First-principles data

formula; space group; case; experiment; theory; remark; result
VWN; P4/nmm; -; -; DFT-PBEsol; without LO-TO splitting; highest optical phonon frequency at Γ 570 1/cm
2H-SiC; -; +1.5% biaxial strain in the (0001) plane; "unstrained SiC (2H wurtzite, P63mc): density 3.2 g/cm³ (single crystal, X-ray density, X-ray diffraction); unstrained SiC (α, wurtzite, P63mc): a = 3.081, c = 5.039 Å"; DFT-PBEsol; -; "a-axis lattice constant 3.122 Å; lattice parameter c 5.033 Å; crystal density 3.134 g/cm³; mean distance to the closest neighbouring atom 1.901 Å; shortest bond length from Si to its first coordination sphere 1.901 Å; distance from Si to its farthest first-shell neighbor 1.905 Å"